Simulation summary

r2SCAN+U run on MnNb₄O₁₂ (P1) finished: n-type DOS effective mass = 4.2 m0, 300 K effective density of conduction-band states N_C = 2.1e+20 cm^-3, energy offset of the next same-spin conduction band = 0.05 eV, effective mass of holes = 6.1 m0, m*_DOS,h = 9.6 m0, 300 K effective density of valence-band states N_V = 7.5e+20 cm^-3
r2SCAN+U run on NaMo₂O₂(PO₄)(P₂O₇) (P1̄) finished: n-type DOS effective mass = 14 m0, 300 K effective density of conduction-band states N_C = 1.3e+21 cm^-3, energy offset of the next same-spin conduction band = 0.02 eV, effective mass of holes = 12 m0, m*_DOS,h = 9.9 m0, 300 K effective density of valence-band states N_V = 7.8e+20 cm^-3
r2SCAN run on alamosite (PbSiO₃) finished: n-type DOS effective mass = 1.7 m0, 300 K effective density of conduction-band states N_C = 5.8e+19 cm^-3, energy difference between the first and second conduction bands = 0.00 eV, effective mass of holes = 2.8 m0, m*_DOS,h = 4.6 m0, 300 K effective density of valence-band states N_V = 2.5e+20 cm^-3
r2SCAN+rVV10 run on K₂CeYTe₄ (P2/m) finished: n-type DOS effective mass = 14 m0, 300 K effective density of conduction-band states N_C = 1.3e+21 cm^-3, energy offset of the next same-spin conduction band = 0.00 eV, m*_DOS,h = 25 m0, 300 K effective density of valence-band states N_V = 3.2e+21 cm^-3, E(VB) − E(VB−1) in the spin channel of the valence-band maximum = 0.75 eV
r2SCAN run on RbCd2F5 (Immm) finished: n-type DOS effective mass = 0.48 m0, 300 K effective density of conduction-band states N_C = 8.2e+18 cm^-3, energy difference between the first and second conduction bands = 3.97 eV, effective mass of holes = 9.9 m0, m*_DOS,h = 24 m0, 300 K effective density of valence-band states N_V = 3e+21 cm^-3
r2SCAN run on Rb₃Dy₂TmO₆ (C2/m) finished: n-type DOS effective mass = 1.3 m0, 300 K effective density of conduction-band states N_C = 3.7e+19 cm^-3, energy difference between the first and second conduction bands = 0.92 eV, effective mass of holes = 2.3 m0, m*_DOS,h = 6.8 m0, 300 K effective density of valence-band states N_V = 4.4e+20 cm^-3
r2SCAN+rVV10 run on Ca₃PBr₃ (I4₁32) finished: n-type DOS effective mass = 1.1 m0, 300 K effective density of conduction-band states N_C = 2.8e+19 cm^-3, energy difference between the first and second conduction bands = 0.00 eV, effective mass of holes = 11 m0, m*_DOS,h = 9.0 m0, 300 K effective density of valence-band states N_V = 6.8e+20 cm^-3
r2SCAN run on A-type Dy₂O₃ finished: n-type DOS effective mass = 1.3 m0, 300 K effective density of conduction-band states N_C = 3.6e+19 cm^-3, energy difference between the first and second conduction bands = 1.64 eV, effective mass of holes = 1.2 m0, m*_DOS,h = 1.2 m0, 300 K effective density of valence-band states N_V = 3.3e+19 cm^-3